First-principles data

crystal	symmetry	method	remark	formation energy [eV/atom]
Lu6ZnAl5	Cmmm, #65	DFT-PBEsol	-	-0.38
VFe2Al	P4/mmm, #123	RPA@PBEsol	doubtful: it includes the strain energy of another functional's geometry	-0.31